When a neutral missing strontium atom (VSr) in Sr3MgGeN4 [Pnna] (site 8e at 0.11 0.15 0.41, Sr-rich) is calculated with r2SCAN, the formation energy is 4.85 eV.

When a neutral Ba vacancy in Ba2LuTaO6 [Fm-3m] (Ba-rich) is calculated with r2SCAN, the formation energy is 9.29 eV.

We ran r2SCAN on a neutral missing strontium atom (VSr) in Ba3Sr4O7 [Immm] (site 4i at 0 0 0.43, Sr-rich) and found that its formation energy is 6.55 eV.

We ran r2SCAN on a neutral missing lutetium atom (VLu) in LuGG garnet (Lu-rich) and found that its formation energy is 14.89 eV.